Computed values

## amorphous SiO$_{2}$ surface at a coverage of 4.1 OH per nm², N atom (in a molecule with no bond to the surface; bonded to 3 C; accepting an H bond from O) of intact adsorbed NEt3, coverage 0.69 per nm²
PBEsol ΔSCF on r²SCAN+rVV10 geometries results
remark: not checked against measurements; one small patch, and a learned potential made the glass; the surface is metastable, as it has a lower form; at best metastable, as a reacted form is lower
core-level N 1s binding-energy shift (relative to N bonded to 3 C in gaseous NEt3): 0.62 eV

## GaN, ($\mathrm{Sn_{Ga}}$–$\mathrm{H_{i}}$) defect complex, charge 0, atom: N with 3 Ga at 1.96 to 1.97 Å and 1 Sn at 2.11 Å, 2.1 Å from the defect
HSE06 ΔSCF on r²SCAN geometries results
remark: such values missed their lab check
N 1s XPS chemical shift relative to the defect-free host: 0.22 eV

## AlN, ($\mathrm{Ge_{Al}}$–$\mathrm{V_{Al}}$) defect complex, charge -2, atom: N with 1 Ge at 1.79 Å and 2 Al at 1.82 Å, 1.8 Å from the defect
HSE06 ΔSCF on r²SCAN geometries results
remark: such values missed their lab check
N 1s XPS chemical shift relative to the defect-free host: -1.57 eV

## Ru(0001)-(2×2) with 0.25 ML of O in hcp sites, N atom (in C4H12N2Si; bonded to 2 C and Si, and to Ru of the surface) of reacted SiH2(NMe2)2 (split into C4H12N2Si (on O and Ru) and 2 × H (on Ru)), coverage 0.99 per nm²
r²SCAN ΔSCF on r²SCAN+rVV10 geometries results
remark: not checked against measurements; other products may be lower
core-level N 1s binding-energy shift (relative to N bonded to 2 C and Si in gaseous SiH2(NMe2)2, after adding the adsorbate-free surface's work function): -0.13 eV
initial-state part of the N 1s shift (relative to N bonded to 2 C and Si in gaseous SiH2(NMe2)2, after adding the adsorbate-free surface's work function): 2.57 eV
final-state (screening) part of the N 1s shift (relative to N bonded to 2 C and Si in gaseous SiH2(NMe2)2, after adding the adsorbate-free surface's work function): -2.70 eV

## SiO2 on Si3N4 (model 2), N atom (bonded to 1 H at 1.01 Å and 3 Si at 1.77 to 2.02 Å; 2.6 Å from the defect's centre; 3.0 Å into the amorphous Si3N4 from the interface) at an N dangling bond (backed by two Si) (charge -1; 1.3 Å into the amorphous Si3N4 from the interface) in a stack
r²SCAN ΔSCF on HSE06 geometries results
remark: atoms' shifts narrowly missed their lab check; one small model of the interface
N 1s CLS vs. mean BE inside defect-free a-Si$_{3}$N$_{4}$: -0.64 eV

## surface-hydroxylated m-HfO$_{2}$(001) (7.6 OH_br/nm²), N atom (in C8H25HfN4; bonded to 2 C and Hf; one of 2 alike) of reacted Hf(NMe2)4 (turned into C8H25HfN4 (with H from the slab, on Hf and O)), coverage 0.95 per nm²
PBEsol ΔSCF on r²SCAN+rVV10 geometries results
remark: not checked against measurements; other products may be lower
N 1s binding energy minus that of N bonded to 2 C and one Hf in Hf(NMe2)4 gas: -0.18 eV

## beta-Si3N4 (space group P63/m), C on Si's site next to Mg on Si's site, charge 0, atom: N with 1 C at 1.32 Å, 1 Si at 1.73 Å and 1 Mg at 2.00 Å, 1.3 Å from the defect
HSE06 ΔSCF on r²SCAN geometries results
remark: such values missed their lab check
N 1s binding energy shift with respect to the corresponding site in the pristine bulk: -0.17 eV
N 1s XPS chemical shift vs. the mean of all nitrogen sites in the defect-free crystal: -0.07 eV

## bare Si(100) slab with p(2×2) dimer buckling, N atom (bonded to 2 C and Si) of intact adsorbed SiH3(NiPr2), coverage 0.85 per nm²
HSE06 ΔSCF on r²SCAN+rVV10 geometries results
remark: not checked against measurements; at best metastable, as a reacted form is lower
N 1s core-level shift with respect to gaseous SiH$_{3}$(NiPr$_{2}$) (its N bound to 2 C and Si): 0.09 eV

## Al$_{2}$O$_{3}$ on (0001)-oriented Al$_{0.25}$Ga$_{0.75}$N, N atom (bonded to 1 Al at 1.83 Å and 3 Ga at 1.94 to 1.96 Å; 1.1 Å into the Al0.25Ga0.75N from the interface at the N face (000-1) of Al0.25Ga0.75N) in a stack
HSE06 ΔSCF results
remark: atoms' shifts narrowly missed their lab check; one small model of the interface; the glass has partly ordered
ΔBE(N 1s) vs. the Al$_{0.25}$Ga$_{0.75}$N interior mean: 0.00 eV

## p(2×2)-O/Ir(111) (0.25 ML, fcc hollow), N atom (in C6H19N3Si; bonded to 2 C and Si, and to Ir of the surface) of reacted SiH(NMe2)3 (rearranged), coverage 0.98 per nm²
PBEsol ΔSCF on r²SCAN+rVV10 geometries results
remark: not checked against measurements; other products may be lower
chemical shift ΔE$_{b}$ of the N 1s core level, vacuum-referenced by adding the adsorbate-free surface's work function, relative to N bound to 2 C and Si in an isolated HSi(NMe2)3 molecule: 1.30 eV

## bare C54-TiSi2(001), N atom (in C2H6N; bonded to 2 C, and to Ti of the surface) of reacted Ta(NMe2)5 (split into C8H24N4Ta (on Si and Ti) and C2H6N (on Ti)), coverage 0.64 per nm²
RPBE ΔSCF on r²SCAN+rVV10 geometries results
remark: not checked against measurements; the thin slab distorts; the surface is metastable, as it has a lower form; other products may be lower
N 1s core-level shift with respect to the mean of the nonequivalent N sites bound to 2 C and Ta in gaseous PDMAT after adding the adsorbate-free surface's work function: -1.49 eV

## surface-hydroxylated m-ZrO$_{2}$($\bar{1}$11) (4.5 OH_br/nm²), N atom (in C4H12NSi; bonded to 2 C and Si, and to Zr of the surface) of the adsorbed product of the step O-H* + SiH2(NEt2)2 → O-SiH2(NEt2)* + HNEt2, coverage 0.75 per nm²
HSE06 ΔSCF on r²SCAN+rVV10 geometries results
remark: not checked against measurements; the product may have lower forms
core-level N 1s binding-energy shift (relative to N bonded to 2 C and Si in gaseous SiH2(NEt2)2): 0.05 eV

## bare TiN(100), N atom (in C3H8N; bonded to 2 C, and to Ti of the surface) of the adsorbed product of the step Hf(NEtMe)4 → Hf(NEtMe)3* + NEtMe*, coverage 0.86 per nm²
r²SCAN ΔSCF on r²SCAN+rVV10 geometries results
remark: not checked against measurements; the product may have lower forms; the hole is probably overscreened in this small cell
core-level N 1s binding-energy shift (relative to N bonded to 2 C and Hf in gaseous Hf(NEtMe)4, after adding the adsorbate-free surface's work function): -2.08 eV
final-state (screening) part of the N 1s shift (relative to N bonded to 2 C and Hf in gaseous Hf(NEtMe)4, after adding the adsorbate-free surface's work function): -1.98 eV

## bare, unpassivated (110) NiAl, N atom (bonded to 2 H and N) of intact adsorbed N2H4, coverage 1.08 per nm²
RPBE ΔSCF on r²SCAN+rVV10 geometries results
remark: not checked against measurements
N 1s XPS chemical shift vs. N bonded to 2 H and N in N$_{2}$H$_{4}$ vapor with the adsorbate-free substrate's work function added: -1.54 eV

## adsorbate-free (111) surface of CoSi$_{2}$ with Si/Co/Si as its top three atomic layers, N atom (in C3H10AlN; bonded to 3 C and Al) of reacted AlH3(NMe3) (split into C3H11AlN (on Co and Si) and H (on Co)), coverage 0.91 per nm²
r²SCAN ΔSCF on r²SCAN+rVV10 geometries results
remark: not checked against measurements; other products may be lower; the hole is probably overscreened in this small cell
core-level N 1s binding-energy shift (relative to N bonded to 3 C and Al in gaseous AlH3(NMe3), after adding the adsorbate-free surface's work function): 0.06 eV
final-state (screening) part of the N 1s shift (relative to N bonded to 3 C and Al in gaseous AlH3(NMe3), after adding the adsorbate-free surface's work function): -1.77 eV